Simulation summary

CuGaCr4S8 in F-43m, neutral Cu-on-S antisite (next to 3 Cr and 1 Cu), 28-atom cell, from the pure elements | SOGGA11 (remark: not the ground state; doubtful: it includes the strain energy of another functional's geometry) | defect formation energy: 2.89 eV
TiAg2 in P6/mmm, (10-11) surface, 8.9 Å film | DFT (r2SCAN) | γ_surf: 1.38 J m⁻²
Ni3CuO in Pm-3m, neutral Ni-on-Cu antisite, 40-atom cell | DFT (r2SCAN) | D(E) averaged from about 0.4 eV below to about 0.4 eV above EF: 0.915 states/eV per atom | spin polarization around the Fermi energy: -32.54 % | maximum local spin moment: 1.113 μB
wurtz-stannite CdAg2SiS4 | B3LYP | incompressibility: 51 GPa
Y10Ga3Bi3 in P-62m, neutral Y vacancy (next to 2 Bi, 3 Ga and 10 Y), 32-atom cell, from the pure elements | DFT-PBEsol | defect formation energy: 3.33 eV
magnesium scandium manganese oxide MgSc2MnO6 in R-3, (11-20)-oriented surface, 7.9 Å film | DFT (r2SCAN) | ionization potential (IP): 5.96 eV
InHgPS in Cm | hybrid DFT (HSE06) | unit-cell parameter a: 4.174 Å | c-axis length: 20.53 Å | ρ: 6.087 g cm⁻³ | nearest-neighbor distance averaged over all atoms: 2.496 Å | Hg–neighbour distance averaged over the 4 closest atoms: 2.594 Å
strontium ruthenium germanide SrRuGe3 in P63/mmc, (11-20)-oriented surface, 9.2 Å film | r2SCAN+rVV10 | γ_surf: 1.28 J m⁻²
beryllium zinc tin arsenide BeZnSn2As4 in I-4, (100)-oriented surface, 14.3 Å film | DFT-PBEsol | calculated smallest direct gap: 0.964 eV
ZrTi2Mn intermetallic in P4/mmm, (110)-oriented surface, 4.2 Å film | DFT-PBEsol | D(E) averaged from about 0.2 eV below to about 0.2 eV above EF: 1.183 states/eV per atom
yttrium indium nitride Y6In2N in Fm-3m, (111)-oriented surface, 5.5 Å film | DFT (r2SCAN) | γ_surf: 1.06 J m⁻²
RhZn7 in Fm-3m, neutral Zn vacancy (next to 12 Zn), 32-atom cell, Rh-rich | hybrid DFT (HSE06) (remark: doubtful: it includes the strain energy of another functional's geometry) | defect formation energy: -0.36 eV
HfZrBi intermetallic in Pnma, (010)-oriented surface, 7.8 Å film | HISS+SOC | calculated energy band gap: 0.00 eV
NbMn4In intermetallic in F-43m, point defect Ge_In, 1 in 4 | hybrid DFT (HSE06) (remark: doubtful: it includes the strain energy of another functional's geometry) | ΔE_sub: 0.77 eV
manganese copper tin sulfide MnCuSn2S6 in Pm | rev-vdW-DF2 | volume per atom: 22.8 Å³ per atom
IrSbS in Pca21, (100) surface, 6.0 Å film | DFT (r2SCAN) | ionization potential (IP): 5.02 eV
Ta2RuCo5 intermetallic in Cmmm, point defect W_Ta, 1 in 8 | HISS | D(E) averaged from about 0.4 eV below to about 0.4 eV above EF: 0.223 states/eV per atom
ordered K1.5Rb0.5NaIrBr6 in Cm | PET-MAD-S 1.6 (machine-learned potential) | formation energy: -1.44 eV per atom
trirutile zinc tantalate, point defect Re_Ta, 1 in 8 | OFR2 | net spin magnetization integrated over the cell: 1.999 μB | maximum local spin moment: 1.496 μB
manganese nickel germanide Mn2Ni3Ge in R-3m, point defect Al_Ge, 1 in 4 | DFT (LDA) | D(E) averaged from about 0.4 eV below to about 0.4 eV above EF: 0.658 states/eV per atom | spin polarization around the Fermi energy: -24.39 % | net spin magnetization integrated over the cell: 34.57 μB | maximum local spin moment: 3.905 μB
neptunium sulfide NpS2 in P4/nmm, (001)-oriented surface, 7.5 Å film | DFT (r2SCAN) | workfunction: 4.93 eV
TaPd2Zn intermetallic in P4/mmm, (110)-oriented surface, 6.0 Å film | DFT-PBEsol | workfunction: 4.48 eV
Hf3Zn3N in Fd-3m, Zr substituting for Hf, 1 in 12 | DFT (r2SCAN) | unit-cell parameter a: 11.95 Å | average of the 2 shortest interatomic distances from the doping site: 2.268 Å | volume change per atom: 0.301 %
Sc4Cu3Ag3 intermetallic in Amm2 | DFT (r2SCAN) | calculated energy band gap: 0.00 eV